Within LAK on r²SCAN geometries, an O atom (bonded to 3 In; 3.04 Å from the defect) at interstitial H (charge +1; as a hydroxyl; nearest metals In at 2.4 Å, Ga at 2.6 Å, In at 2.7 Å, In at 2.9 Å and Ga at 3.2 Å) in amorphous In-Ga oxide (In:Ga = 3:1) (remark: such values missed their lab check; a learned potential made the glass) is found to have an oxygen-17 quadrupolar coupling C_Q of -3.74 MHz.
the gas-phase reaction NH3 + cyclo[NHSiH2NHSiH2] → NH2SiH2NHSiH2NH2 (second reactant: a molecular model of a silazane ring of two Si; surface modeled: silicon nitride) was studied in ωB97X-D3(BJ), where its q(Si) at the reaction center of the product molecule (Hirshfeld) equals 0.40 e.
MoCl5 adsorbed on a full inhibitor layer of pyridine (bound by pyridine → C5H4N* + ½ H2; 4.5 per nm²), less one molecule per cell, on bare (100) face of TiN (1.78 nm² cell) was studied in rev-vdW-DF2//r²SCAN+rVV10 (remark: not checked against measurements), where its energy of molecular adsorption, with negative values meaning bound equals -2.45 eV.
1L-MoS<sub>2</sub> after S → F exchange of 1.4 S per nm² (1.40 nm² cell) was studied in r²SCAN+rVV10, where its mean QTAIM (Bader) atomic charge of added F bonded to 3 Mo equals -0.72 e and its mean F-Mo bond length for added F bonded to 3 Mo equals 2.289 angstrom.
Within r²SCAN with half a core hole, an O atom (neighbours Ga at 1.87 Å (which has 4 O), Zn at 1.90 Å (3 O), Zn at 1.99 Å (4 O), In at 2.36 Å (5 O); 2.94 Å from the defect) at an O vacancy (charge +2; the missing O was bonded to 1 Ga and 2 Zn; nearest metals Zn at 2.6 Å, Zn at 2.8 Å, Zn at 2.9 Å, Ga at 2.9 Å and Ga at 3.5 Å) in amorphous InGaZnO4 (1 eV broadening, energy scale calibrated to ZnO's measured peak) (remark: not checked against measurements; a learned potential made the glass) is found to have a cross section at the 1st of 3 maxima in the O K-edge NEXAFS spectrum of 1.09 Mb, a σ<sub>abs</sub> at O K-edge peak 2 of 3 of 0.92 Mb and an O K-edge NEXAFS cross section at the 3rd of 3 maxima of 0.83 Mb.
Within DFT-PBEsol, o-ZrO<sub>2</sub> (Pca2₁, polar) with 1.56% of O sites vacant and uncompensated (stress-free, Zr32O63 cell, single domain, axis 1 the long one and 3 along the polarization as counted from fluorite) (remark: not checked against measurements) is found to have a piezoelectric stress constant e33 of -1.74 C m⁻², a piezoelectric stress constant e31 of -1.46 C m⁻², a piezoelectric stress constant e32 of -1.77 C m⁻², a piezoelectric stress constant e15 of -0.24 C m⁻² and a piezoelectric stress constant e24 of 0.77 C m⁻².
a threefold-coordinated Si atom (O_3≡Si•) near the interface of SiO<sub>2</sub> on Si(001) (model 2) (2.6 Å into the amorphous SiO2 from interface 1, total charge 0, reaction: Si• + H2 → Si-H + H) was studied in HISS (remark: one path at one site in one model; the reactants have a lower arrangement; the products have a lower arrangement; the same calculation in HSE06 missed its lab check), where its ΔE<sub>rxn</sub> equals 0.10 eV.
Within r²SCAN+rVV10, a short-circuited Mo(110)/wurtzite GaN(0001)/Mo(110) capacitor (8 cation planes thick, bcc Mo strained to fit the film, abrupt single-domain model, planes counted from the interface that the polarization points away from) (remark: not checked against measurements) is found to have an out-of-plane component of the cation–anion relative polar displacement for cation layer 1 of 0.69 angstrom, an out-of-plane component of the cation–anion relative polar displacement for cation layer 2 of 0.65 angstrom, an out-of-plane component of the cation–anion relative polar displacement for cation layer 3 of 0.65 angstrom, an out-of-plane component of the cation–anion relative polar displacement for cation layer 4 of 0.65 angstrom, an out-of-plane component of the cation–anion relative polar displacement for cation layer 5 of 0.65 angstrom and an out-of-plane component of the cation–anion relative polar displacement for cation layer 6 of 0.65 angstrom.
YB<sub>2</sub>C<sub>2</sub> (P4/mbm) (r2SCAN structure) was studied in LAK, where its Sharvin conductance per unit area through the (001) plane equals 0.537 ×10¹⁵ S/m², its Sharvin conductance per unit area through the (100) plane equals 0.498 ×10¹⁵ S/m², its Sharvin conductance per unit area through the (110) plane equals 0.504 ×10¹⁵ S/m², its Sharvin conductance per unit area through the (101) plane equals 0.500 ×10¹⁵ S/m² and its Sharvin conductance per unit area through the (111) plane equals 0.505 ×10¹⁵ S/m².
gaseous MoCp(CO)⁻ (quintet, anion of: carbonyl(cyclopentadienyl)molybdenum) was studied in PBE0-D3(BJ)//ωB97X-D3(BJ) (remark: a ground state's spin is unsure), where its E(triplet) − E(quintet) equals 0.03 eV.
A neutral Sn atom on Si's site in Cl-passivated Si(110) (1.25 nm² cell) was studied in RPBE//r²SCAN+rVV10 (remark: r2SCAN+rVV10 missed its lab check; includes the strain of a crowded layer), where its E<sub>seg</sub>(6→surface), negative = favourable equals 0.13 eV, its E<sub>seg</sub>(6→2), negative = favourable equals -0.04 eV, its segregation energy from the sixth atomic layer to the third atomic layer, negative if favourable equals -0.04 eV and its segregation energy from the sixth to the fourth atomic layer, negative if favourable equals -0.03 eV.
the polar Pca2₁ phase of ZrO<sub>2</sub> with 6.25 cat.% La and 6.25 cat.% Nb (stress-free, one quasi-random Zr28La2Nb2O64 cell, single domain, axis 1 the long one and 3 along the polarization as counted from fluorite) was studied in DFT (LDA) (remark: not checked against measurements), where its C11 equals 370 GPa, its C22 equals 381 GPa, its C33 equals 350 GPa, its C23 equals 134 GPa, its C13 equals 123 GPa and its C12 equals 158 GPa.
Within DFT-HSE06, a Si atom (bonded to 4 O at 1.60 to 1.62 Å; 3.8 Å into the amorphous SiO2 from the interface) in a stack of amorphous SiO<sub>2</sub> film on amorphous InGaZnO<sub>4</sub> (remark: one small model of the interface) is found to have a ground-state Si partial charge from intrinsic atomic orbitals of 1.84 e.
the reaction Ru(CH2CHCH2)2(cod)(g) + 3 H2(g) → Ru(s) + 7 C2H4(g) (cod: 1,5-cyclooctadiene) was studied in r²SCAN+rVV10//rev-vdW-DF2 (remark: this method missed its lab check, putting depositions too far uphill), where its ΔE<sub>el</sub> for the reaction equals 2.07 eV, its Gibbs free energy of reaction at 200 °C and 1 bar partial pressure of each gas equals -1.13 eV, its Gibbs free energy of reaction at 300 °C and 1 bar partial pressure of each gas equals -1.82 eV and its Gibbs free energy of reaction at 400 °C and 1 bar partial pressure of each gas equals -2.48 eV.
Within ωB97M-V//PBE0-D3(BJ) in PySCF, the gas-phase reaction Ti(OMe)4 + NH3 → Ti(NH2)(OMe)3 + MeOH (remark: not checked against measurements; the saddle lies below the separated products; the barrier from the reactants' complex may be much higher) is found to have a one-step enthalpic barrier at 298 K, measured from the isolated reactants of 48.8 kJ mol⁻¹.
Within transition-state theory on ωB97M-V//r²SCAN+rVV10, the reaction HfCl4 → HfCl3* + Cl* (dissociative adsorption) on bare GaN(10-10) facet (0.99 nm² cell) (remark: r2SCAN+rVV10 missed its lab check on barriers) is found to have a log10(k/s⁻¹) from the adsorbed state at 100 °C of 8.7, a log10(k/s⁻¹) from the adsorbed state at 200 °C of 9.6, a log10(k/s⁻¹) from the adsorbed state at 300 °C of 10.2 and a log10(k/s⁻¹) from the adsorbed state at 400 °C of 10.6.